1. Ta2WTiC4 (tantalum tungsten titanium carbide), (100) thin film, about 9 Å thick, with V for the outermost Ti: PBEsol average nearest-neighbour interatomic distance 2.077 Å, thickness d from the bottommost to the topmost atom 6.700 Å, distance from a substituted site to the nearest host atom in the film 1.956 Å
2. trigonal InAl2P2Sb in P3m1, no. 156: r²SCAN density of states within about 0.2 eV of the Fermi energy 0.064 states/eV per atom
3. tetragonal intermetallic Au5Cu4(001) in I4/mmm, no. 139, 5.5 Å film: r²SCAN average nearest-neighbour interatomic distance 2.579 Å, slab thickness between the outermost nuclei 3.863 Å, minimum interatomic distance 2.476 Å
4. HfZr3N4 in P4/mmm, (110) surface, 4.5 Å film: r²SCAN+SOC (remark: doubtful) density of states within about 0.2 eV of the Fermi energy 0.379 states/eV per atom